First-principles data

DFT (PBEsol) run on YMnPt6 (P4/mmm), Pd substituting for Pt (next to 8 Pt and 4 Y), 1 in 24 finished: ΔE_sub = 0.11 eV
MACE-MPA-0 (machine-learned potential) run on L10 CoPt, Ti(Pt) defect, 1 in every 16 substituted finished: ΔE_sub = -1.16 eV